First-principles data

Zr-Nb compound Zr4Nb3 in I4/mmm by PBEsol => volume 20 Å³ per atom
CdZn3Se3Te in Cm, ε_[001] = +3%, uniaxial by HSE06 => calculated smallest direct gap 1.160 eV, energy relative to the unstrained cell 4.279 meV/atom, uniaxial stress, positive in tension 1.770 GPa